First-principles data

compound; case; functional; remark; result
SiH₃* → SiH₂* + H* on Cu(111); -; harmonic transition-state theory on RPBE//rev-vdW-DF2; -; "lg(k_fwd/s⁻¹) at 200 °C 7.8; lg(k_fwd/s⁻¹) at 300 °C 8.6; lg(k_fwd/s⁻¹) at 400 °C 9.2; log10 of the reverse rate constant in s⁻¹ at 300 °C, per site at unit coverages 10.7"
surface reaction Ta(NH)Cl₅(ads) → Ta(HCl)NCl₄(ads) on N-terminated ε-TaN(101̄1); -; harmonic transition-state theory on optB88-vdW//rev-vdW-DF2; "the same calculation in rev-vdW-DF2 missed its lab check on barriers; the path may rise further; only an estimate, as no saddle converged"; "lg(k_fwd/s⁻¹) at 200 °C 4.4; lg(k_fwd/s⁻¹) at 300 °C 6.4; lg(k_fwd/s⁻¹) at 400 °C 7.9; log10 k_b(300 °C) in s⁻¹, backward reaction 13.1"
dissociation of adsorbed Rh(CH₂CHCH₂) into Rh* and CH₂CHCH₂* on Rh(111); -; harmonic transition-state theory on rev-vdW-DF2; this method missed its lab check on barriers; "lg(k_fwd/s⁻¹) at 200 °C 8.5; lg(k_fwd/s⁻¹) at 300 °C 9.1; lg(k_fwd/s⁻¹) at 400 °C 9.5; log10 of the reverse rate constant in s⁻¹ at 300 °C, per site at unit coverages 10.7"
the reaction Al(N(CH3)2)I2* → AlI2* + N(CH3)2* on Al/Sc-terminated Al3Sc(111); -; harmonic transition-state theory on RPBE//rev-vdW-DF2; -; "lg(k_fwd/s⁻¹) at 200 °C 6.6; lg(k_fwd/s⁻¹) at 300 °C 7.8; lg(k_fwd/s⁻¹) at 400 °C 8.7; log10 of the reverse rate constant in s⁻¹ at 300 °C, per site at unit coverages 11.0; log10 of the reactive uptake coefficient per gas-surface collision at T = 300 °C -2.2"
reaction Co(tmeda)Cl2* + Al* → Co(tmeda)Cl* + AlCl* on Al/Co-terminated CoAl(110); tmeda: tetramethylethylenediamine; harmonic transition-state theory on r2SCAN+rVV10//rev-vdW-DF2; "the same calculation in rev-vdW-DF2 missed its lab check on barriers; the energy of spin polarization is rev-vdW-DF2's; may be too high, as its change with spin is borrowed; the path may rise further; only an estimate, as no saddle converged; the slab's lower magnetic state isn't used; further bonds break past the saddle"; "log10(k_f/s⁻¹) at 200 °C, per site at unit coverages 4.3; log10(k_f/s⁻¹) at 300 °C, per site at unit coverages 5.7; log10(k_f/s⁻¹) at 400 °C, per site at unit coverages 6.6; log10 of the reverse rate constant in s⁻¹ at 300 °C, per site at unit coverages -8.9"
reaction Ti(N(CH3)2)2Cl* + Al(CH3)2Cl2* → Ti(N(CH3)2)2(CH3)Cl* + Al(CH3)Cl2* on Al-terminated Al3Ti(110); -; harmonic transition-state theory on r2SCAN+rVV10//rev-vdW-DF2; "the same calculation in rev-vdW-DF2 missed its lab check on barriers; only an estimate, as no saddle converged"; "log10(k_f/s⁻¹) at 200 °C, per site at unit coverages -2.9; log10(k_f/s⁻¹) at 300 °C, per site at unit coverages -0.5; log10(k_f/s⁻¹) at 400 °C, per site at unit coverages 1.3; log10 of the reverse rate constant in s⁻¹ at 300 °C, per site at unit coverages -0.9"
decomposition of adsorbed CH₃CCH₂ to adsorbed CH₃ and adsorbed CH₂C on N/Ti-terminated TiN(100); -; harmonic transition-state theory on rev-vdW-DF2; this method missed its lab check on barriers; "lg(k_fwd/s⁻¹) at 200 °C -3.0; lg(k_fwd/s⁻¹) at 300 °C -0.4; lg(k_fwd/s⁻¹) at 400 °C 1.4; log10 of the reverse rate constant in s⁻¹ at 300 °C, per site at unit coverages 5.9"
AlHCl* → AlH* + Cl* on Al/Rh-terminated RhAl(110); -; harmonic transition-state theory on RPBE//rev-vdW-DF2; a bond is so stretched that an adsorbate may be little more than its pieces; "lg(k_fwd/s⁻¹) at 200 °C 1.6; lg(k_fwd/s⁻¹) at 300 °C 3.5; lg(k_fwd/s⁻¹) at 400 °C 4.8"
Mo(PF₃)* → Mo* + PF₃* on the Si-terminated (110) surface of Mo₃Si; -; harmonic transition-state theory on r2SCAN+rVV10//rev-vdW-DF2; "the same calculation in rev-vdW-DF2 missed its lab check on barriers; no saddle was found on the path"; "lg(k_fwd/s⁻¹) at 200 °C 0.6; lg(k_fwd/s⁻¹) at 300 °C 3.1; lg(k_fwd/s⁻¹) at 400 °C 4.9; log10 of the reverse rate constant in s⁻¹ at 300 °C, per site at unit coverages 2.8"
reaction IrO(cod)* → IrO* + cod* on Ir(211); cod: 1,5-cyclooctadiene; harmonic transition-state theory on optB88-vdW//rev-vdW-DF2; the same calculation in rev-vdW-DF2 missed its lab check on barriers; "lg(k_fwd/s⁻¹) at 200 °C 4.8; lg(k_fwd/s⁻¹) at 300 °C 6.4; lg(k_fwd/s⁻¹) at 400 °C 7.5; log10 of the reverse rate constant in s⁻¹ at 300 °C, per site at unit coverages -0.3"
CH₃CH(CH₃)CH₃* → CH₃CH(CH₂)CH₃* + H* on Al/Ir-terminated IrAl(110); -; harmonic transition-state theory on rev-vdW-DF2; this method missed its lab check on barriers; "lg(k_fwd/s⁻¹) at 200 °C 5.2; lg(k_fwd/s⁻¹) at 300 °C 6.4; lg(k_fwd/s⁻¹) at 400 °C 7.3; log10 of the reverse rate constant in s⁻¹ at 300 °C, per site at unit coverages 6.4; log10 of the reactive uptake coefficient per gas-surface collision at T = 300 °C -4.9"
SiI* dissociation to I* and Si* on CoSi(100) with mixed Co/Si termination; -; harmonic transition-state theory on optB88-vdW//rev-vdW-DF2; the same calculation in rev-vdW-DF2 missed its lab check on barriers; "lg(k_fwd/s⁻¹) at 200 °C 10.6; lg(k_fwd/s⁻¹) at 300 °C 10.9; lg(k_fwd/s⁻¹) at 400 °C 11.1; log10 of the reverse rate constant in s⁻¹ at 300 °C, per site at unit coverages 12.1"